| crystal | symmetry | case | functional | magnetic moment [μ_B/atom] |
|---|---|---|---|---|
| Ir4EuSrGe4 | Cmmm, orthorhombic | - | HISS | 0.71 |
| MnPt2Fe | C2/m, monoclinic | - | DFT-r2SCAN | 2.05 |
| Bi2TmO4Br | P4/mmm, tetragonal | +1.5% (001) biaxial strain, out-of-plane dimension fixed | PBEsol+U | 0.25 |
| CuVTa2 | P4_2/mmc, tetragonal | - | DFT-PBEsol | 0.17 |